First-principles data

* adsorbate-free Ta(110) surface, ordered monolayer of the thiol C6H6S (R-SH → RS* + ½ H2, R = phenyl), 3.72 molecules per square nanometre, with 2 in the computational cell: BEEF-vdW on rev-vdW-DF2 geometries (remark: not checked against measurements) substrate workfunction (WF) before SAM deposition 5.01 eV